Calculated properties

Within r²SCAN, tetragonal BiSn₂Ag₁₂Sb (I4/mmm, tetragonal) is found to have an energy of formation of 0.1 eV per atom.
Within r²SCAN+D3(BJ)-ATM, trigonal PtAgRbF₆ (P312, trigonal) is found to have an energy of formation of -1.9 eV per atom.
Mo3Co2NiSi3 (P3m1) was studied in MS-B86bl (remark: doubtful: it includes the strain energy of another functional's geometry), where its energy of formation equals 0.1 eV per atom.
Within BEEF-vdW, monoclinic Ni₂TiTe₃ (P2₁/m, monoclinic) is found to have an energy of formation of -0.5 eV per atom.
tetragonal AgYSe₂ (P-42₁m, tetragonal) was studied in r²SCAN, where its energy of formation equals -1.4 eV per atom.
LiCuZnHfS4 (P222) was studied in GGA-PBEsol, where its energy of formation equals -1.0 eV per atom.
Within rSCAN, cubic ordered GaP₀.₂₅Sb₀.₇₅ (P-43m, cubic) (remark: doubtful: the cell isn't fully relaxed) is found to have an energy of formation of -0.3 eV per atom.
Within r²SCAN-L, cubic SnAgMg (F-43m, cubic) (remark: doubtful: it includes the strain energy of another functional's geometry) is found to have an energy of formation of -0.1 eV per atom.
Within AM05, trigonal In₉AgNi₅ (P31m, trigonal) (remark: doubtful: it includes the strain energy of another functional's geometry) is found to have an energy of formation of -0.2 eV per atom.
Within r²SCAN, C14 Laves phase Cr₂Ti is found to have an energy of formation of 0.1 eV per atom.
monoclinic Au₃AgCa₂Si₂S₈ (P2, monoclinic) was studied in SCAN+rVV10 (remark: doubtful: it includes the strain energy of another functional's geometry), where its energy of formation equals -0.9 eV per atom.
Within r²SCAN, monoclinic Pb₅Sn₇Au₂Ni₆ (Pm, monoclinic) is found to have an energy of formation of -0.1 eV per atom.
Within optB88-vdW, MgSn2Pb2Se5 (Cm) (remark: doubtful: it includes the strain energy of another functional's geometry) is found to have an energy of formation of -0.7 eV per atom.
Within r²SCAN, tetragonal Nb₂TaSi₂ (P4/mbm, tetragonal) is found to have an energy of formation of -0.7 eV per atom.
CaMg5P4 (P-3m1) was studied in PET-MAD-S 1.6+D3(BJ) (machine-learned potential), where its energy of formation equals -1.0 eV per atom.
rhombohedral La₆SeSO₆ (R3, rhombohedral) was studied in SevenNet-0 (machine-learned potential), where its energy of formation equals -3.1 eV per atom.
Within LDA, TlHgInBrCl5 (P1) (remark: doubtful: it relaxed to a cell whose proportions differ from the given one's by over 8%) is found to have an energy of formation of -1.2 eV per atom.
tetragonal Al₃CuRu₂ (P4/mmm, tetragonal) was studied in HSE (remark: doubtful: it includes the strain energy of another functional's geometry), where its energy of formation equals -0.7 eV per atom.
Within PET-MAD-S 1.6 (machine-learned potential), orthorhombic MoVNbSi₂ (Cmmm, orthorhombic) is found to have an energy of formation of -0.5 eV per atom.
orthorhombic Rh₂B (Pnma, orthorhombic) was studied in HSE (remark: doubtful: it includes the strain energy of another functional's geometry), where its energy of formation equals -0.3 eV per atom.
Within r²SCAN+rVV10, orthorhombic PbSnRu (Ima2, orthorhombic) is found to have an energy of formation of 0.1 eV per atom.
Within GAM, monoclinic Al₄GaInSb₆ (Cm, monoclinic) is found to have an energy of formation of 0.2 eV per atom.
BaIn2O4 (P21/m) was studied in r²SCAN, where its energy of formation equals -2.2 eV per atom.
orthorhombic PdTiP (Pnma, orthorhombic) was studied in GGA-PBEsol, where its energy of formation equals -1.0 eV per atom.
orthorhombic SnGa₂ZnN₄ (Pmm2, orthorhombic) was studied in MACE-MPA-0 (machine-learned potential), where its energy of formation equals -0.2 eV per atom.
Within GGA-PBEsol, triclinic SnFrTe₃ (P-1, triclinic) (remark: doubtful: it relaxed to a cell whose proportions differ from the given one's by over 8%) is found to have an energy of formation of -0.4 eV per atom.
tetragonal Ru₇Ge₂Si₅ (P4/mmm, tetragonal) was studied in LDA (remark: doubtful: it includes the strain energy of another functional's geometry), where its energy of formation equals -0.6 eV per atom.
Within r²SCAN+SOC, Nb2WMoC4 (P3m1) (remark: doubtful: it includes the strain energy of another functional's geometry) is found to have an energy of formation of -0.2 eV per atom.
Within MACE-MPA-0 (machine-learned potential), orthorhombic Ti₂MgCaO₆ (Pmn2₁, orthorhombic) is found to have an energy of formation of -3.1 eV per atom.
Within MS-PBEl, V5Ru3 (Cmmm) (remark: doubtful: it includes the strain energy of another functional's geometry) is found to have an energy of formation of -0.4 eV per atom.
Within HSE, cubic IrCrVSi (F-43m, cubic) (remark: doubtful: it includes the strain energy of another functional's geometry) is found to have an energy of formation of -0.5 eV per atom.
A two-dimensional structure of monoclinic Mo₂ZrSe₄Te₂ (Cm, monoclinic) (layer number N = 1) was studied in r²SCAN+D3(BJ), where its energy of formation equals -0.6 eV per atom.